Computed values

Crystal; Space group; System; Method; Remark; Result
TaGe₂; C2/m, monoclinic; -; revTPSS; -; electronic DOS in a window of about ±0.2 eV centered on the Fermi energy 0.543 states/eV per atom
VNi₂Al; P4/mmm, tetragonal; +2% biaxial (001) strain at constant perpendicular cell length; r2SCAN meta-GGA; -; "electronic DOS in a window of about ±0.2 eV centered on the Fermi energy 0.943 states/eV per atom; average Fermi velocity 3.192 10⁵ m/s; strain energy per atom 11.37 meV atom⁻¹; mean in-plane stress σ∥ (positive = tensile) 7.416 GPa"
Al4N2PAs; Cm; -; r2SCAN meta-GGA; -; mean radius of the first coordination shell around the aluminum site 2.069 Å
Lu₄CuIn₃; P4/mmm, tetragonal; -; DFT (PBEsol); -; electronic DOS in a window of about ±0.2 eV centered on the Fermi energy 0.692 states/eV per atom
Ta₁₂RhAuSb₂; Pmm2, orthorhombic; +1.6% biaxial (001) strain at constant perpendicular cell length; HSE06 hybrid DFT; -; calculated bandgap energy 0.00 eV
CuCd₂InS₄; Cm, monoclinic; -; PBEsol+D3(BJ); -; calculated min. direct gap 0.178 eV
MoNb₂WSe₈; Pmm2, orthorhombic; -; HSE06+D3(BJ); -; V/N 19.6 Å^3/atom
Ca₂RuCoSn₄; Amm2, orthorhombic; +1.5% (001) biaxial strain; r2SCAN meta-GGA; -; V/N 22.1 Å^3/atom
Mn6GaGe; P4/mmm; -; rVV10; not the ground state; bulk modulus K 172 GPa
Ruddlesden-Popper Ba2ZrO4; I4/mmm; -; r2SCAN meta-GGA; -; "elastic constant C33 198.1 GPa; elastic constant C44 45.31 GPa; Hill-averaged Poisson ratio 0.282; polycrystalline longitudinal sound velocity 5.704 km/s; speed of sound (shear waves, polycrystal) 3.141 km/s; Debye temperature from elastic constants 405.8 K"
Mg₂AgAuS₄; Cmmm, orthorhombic; -; MS1; -; electron effective mass 0.41 m₀
Li₄YSc₃Te₈; C2/m, monoclinic; -; DFT (PBEsol); -; wavenumber of the lowest-lying optical phonon at the Brillouin zone centre (negative if imaginary) 48.28 cm⁻¹
TaNb2Ru8Co; Cm; -0.5% biaxial strain in the (001) plane; r2SCAN meta-GGA; -; "lattice parameter along the a axis 9.381 Å; b-axis lattice constant 5.423 Å; c 6.690 Å; theoretical density 12.04 g/cc; average nearest-neighbor distance ⟨dNN⟩ 2.692 Å; minimum first-shell distance around Ru 2.681 Å"
AgSc₂AsSe₂; I4̄m2, tetragonal; at the lattice parameters of AgIn₂AsSe₂; r2SCAN meta-GGA; -; "average nearest-neighbor distance ⟨dNN⟩ 2.613 Å; mean bond length between the Sc site and its 4 nearest neighbours 2.619 Å"
MgTi₂TaO₆; R3, rhombohedral; -; PBEsol+DMFT; -; "largest persistent d-electron local moment in the paramagnet 0.691 μ_B; largest equal-time local magnetic moment of any d shell 1.490 μ_B; quasiparticle mass enhancement 1.675"
TaPdTe₄; Cm, monoclinic; -; r2SCAN+rVV10; -; mean bond length between the Ta site and its 6 nearest neighbours 2.785 Å